Computed values

C15 NbCo2 (Fd-3m), +3% biaxial strain in the (001) plane; BLYP; calculated E_gap: 0.0 eV; vs experimental value: unstrained NbCo2 (MgCu2 type, Fd-3m): band gap = 0 eV (a metal, no gap)
B3NP2 (Imm2), +1.5% uniaxial strain along [010]; GFN1-xTB (tight binding); V/N: 10 A^3/atom
GaI4LiNa2 (No. 139); GGA-PBEsol; V/N: 31 A^3/atom
HfSSe (P3m1), +2% biaxial strain in the (0001) plane; HSE12s; calculated E_gap: 1.4 eV